At the r²SCAN+D3(BJ) level, an In dopant on a Ti site in geikielite (MgTiO3) (1 in 8) shows a M_tot per cell of 1 Bohr magnetons and a largest single-site spin moment (m_max) of 0.161 Bohr magnetons.
According to r2SCAN, a two-dimensional crystal of trigonal Li2PdBr6 (#162) (3 layers) has an ionization potential (IP) of 7.4 eV.
At the PBEsol level, orthorhombic Ca3Mg2In2 (#71) shows a Θ_D (elastic) of 278.5 K.
According to PET-OMAD-S (machine-learned potential), a monoclinic Ir2Sn3(010) slab (#15) (9.0 Å film) has a specific surface energy of 1.2 J m-2.